DFT results

compound & symmetry & theory & remark & E$_{mix}$ (ref. Fe$_3$Pt$_2$Ni$_2$ and Fe$_3$Pd$_2$Ni$_2$, both C2/m) [meV atom⁻¹] \\
\hline
Fe6PdPt3Ni4 & P1 & HSE & doubtful: it includes the strain energy of another functional's geometry & -8.44 \\